Calculated properties

Si0.5Ge0.5(100)-(2×1):F (one F per dimer atom), etch step F2(g) → F (on a further Si) + F (on the site's neighbour Ge and a further Ge), with the surface's Ge-Ge parted (the first reaction of F2 near the Si-Ge back bond of (*Ge)2(*GeF)SiF), at a site with one Si that starts bonded to F at 1.59, Ge at 2.38, Ge at 2.39 and Ge at 2.46 Å, 1.22 nm² cell
functional: r2SCAN+rVV10
remark: this method missed its lab check on barriers; another bond may react more easily; one random arrangement of the alloy
barrier height ΔE‡ above the adsorbed pre-reaction complex: 0.05 eV
transition-state energy minus the sum of the isolated reactant energies: -0.20 eV
reverse barrier height: 5.18 eV
effective barrier (largest energy rise from an earlier to a later state along the pathway): 0.05 eV

(10-14)-oriented NiCl2 surface, ligand transfer Cl* + CH3COOH → CH3COO* + HCl, which hands CH3COO to a top Ni atom (originally bonded to 5 Cl), 1.44 nm² supercell
functional: rev-vdW-DF2//r2SCAN+rVV10
remark: r2SCAN+rVV10 missed its lab check on barriers
barrier height measured from the adsorbed state: 1.19 eV
relative energy of the transition state, with the separated reactants as zero: 0.31 eV
reverse reaction barrier with the products still adsorbed: 0.01 eV
overall barrier including desorption (largest rise from any state to a later one): 1.24 eV

silicon (100) surface in the 2×1 reconstruction with one chlorine atom at each end of every dimer, etch step (*Si)SiCl3 + H2O(g) → *SiH + SiCl3(OH)(g) (H2O breaking the last Si-Si back bond; once the site has reacted with 2 Cl2), cell area 1.18 nm²
functional: r2SCAN+rVV10
remark: this method missed its lab check on barriers; includes the strain of a crowded layer; the saddle covers only part of the step; the saddle may be that of another motion
barrier height ΔE‡ above the adsorbed pre-reaction complex: 0.60 eV
transition-state energy minus the sum of the isolated reactant energies: 0.40 eV
overall energy barrier (largest increase from any state to a subsequent one, including desorption): 0.60 eV

F/NH-terminated β-Si3N4(0001) (6.0 F/nm², 6.0 NH/nm²), etch step (*N)2(*NH)SiF + HF(g) + NH3(g) → (*N)(*NH)SiF2 + *NH + NH3(g) (HF breaking the Si-N back bond (to *N), with NH3 as the proton's relay), cell area 1.50 nm²
functional: HSE06-D3(BJ)//r2SCAN+rVV10
remark: r2SCAN+rVV10 missed its lab check on barriers
barrier height ΔE‡ above the adsorbed pre-reaction complex: 1.31 eV
transition-state energy minus the sum of the isolated reactant energies: 0.18 eV

amorphous Nb2O5, reaction Nb-O + CH3OH → Nb-OCH3 + H-O of one molecule with one Nb-O bond, at one 2.15 Å bond picked as typical, with the attacked Nb bonded to 6 O, and the leaving O to 3 Nb at angles of 118° and 131° to the bond
functional: PBE0-D3(BJ) on r2SCAN+rVV10 geometries
remark: barely checked against measurements; a learned potential made the glass; other bonds change too; probably about 0.2 eV too low, to judge by coupled cluster on molecules; the search is unsure in glasses with a metal; includes the molecule's move from another atom, where it may react more easily; the attacked bond doesn't fully break
activation energy E_a from the lowest-energy pre-reaction state at the bond: 1.42 eV

Si-rich a-SiN:H with 13 at.% H (Si52N56H16 model), reaction Si-H + HCl → Si-Cl + H2 of one molecule with one Si-H bond, at the bond with the most stable TS found
functional: r2SCAN+rVV10
remark: barely checked against measurements; the glass is a bond-switching model; probably about 0.2 eV too low, to judge by coupled cluster on molecules; the molecule may have easier ways to react
activation energy E_a from the lowest-energy pre-reaction state at the bond: 0.55 eV

bare Re(0001) surface, reaction TiCl4 → TiCl3* + Cl* (dissociative adsorption), 1.05 nm² supercell
functional: RPBE//r2SCAN+rVV10
remark: r2SCAN+rVV10 missed its lab check on barriers; a higher saddle may lie on the way; other bonds change too; the saddle covers only a later part of the step
ΔE‡ (from the adsorbed state): 0.41 eV
ΔE‡ measured from the infinitely separated reactants: -0.36 eV

otherwise H-passivated Ge(110) surface, reaction SnH3* + H* → SnH2* + H2(g) (elimination from an adsorbed fragment; the group's H leaves with the other site's H) at two bonded surface atoms (Ge-SnH3 and Ge-H), 1.36 nm² supercell
functional: HSE06-D3(BJ)//r2SCAN+rVV10 with a CCSD(T) cluster correction
remark: not checked against measurements
barrier height: 1.76 eV
reverse activation barrier measured from the adsorbed final state: 0.43 eV